| compound | system | functional | remark | shortest bond length Rh-Rh [Å] | longest bond length Rh-Rh [Å] | bond length Rh-C (to the adsorbate) [Å] |
|---|---|---|---|---|---|---|
| bare Rh(111) | surface Rh atom (bonded to 9 Rh, and to C of the adsorbate; 0.1 Å above the adsorbate-free surface's top heavy atom; one of 2 alike) beside the adsorbed product of the step Ni(CO)4 → Ni(CO)3* + CO*, coverage 1.01 per nm² | r²SCAN+rVV10 | the product may have lower forms | 2.62 | 2.73 | 2.06 |